First-principles data

Compound & Symmetry & Functional & Density of states within about 0.2 eV of the Fermi level [states/eV per atom] \\
\hline
Ga$_{4}$HfTa & Pmmm & GGA-PBE & 0.420 \\